CsAlC2S2O4 in P-1, #2 by DFT (r2SCAN) (remark: doubtful: the cell and its end members may not have kept one structure) → energy relative to the composition-weighted average of CsAlC2O6 and CsAlC2S6 in their R-3 forms 61.36 meV per atom
CsAlC2S3O3 in P1, #1 by hybrid DFT (HSE06) (remark: doubtful: the cell and its end members may not have kept one structure) → energy relative to the composition-weighted average of CsAlC2O6 and CsAlC2S6 in their R-3 forms 59.14 meV per atom